DFT results

Crystal  Symmetry  Method  Result
ZnV3O7  R-3, #148  PBE+U  largest atomic spin magnetic moment 1.000 μB
CaCd2PSb  P3m1, #156  DFT-PBEsol  volume 24.7 A^3/atom